Calculated properties

* RbKSn$_2$O$_3$ (space group P2$_1$3): r2SCAN+rVV10 magnetic moment 0.00 μB per atom
* HgCdAs$_4$O$_{12}$ (space group C2/m): r2SCAN+rVV10 magnetic moment 0.00 μB per atom
* TaCd6Al2 (space group I4/mmm): r2SCAN magnetic moment 0.00 μB per atom
* AcZr2N3 (space group P63mc): r2SCAN magnetic moment 0.00 μB per atom
* NiPd$_2$Pt$_2$ (space group I4/mmm): r2SCAN magnetic moment 0.46 μB per atom
* Ag$_2$Al$_2$Se$_3$S (space group C2): r2SCANh magnetic moment 0.00 μB per atom
* NaGdTiO$_4$ (space group Pbcm): r2SCAN magnetic moment 0.00 μB per atom
* HfMnAs2 (space group P-3m1): r2SCAN (remark: the magnetic order is undecided) magnetic moment 1.07 μB per atom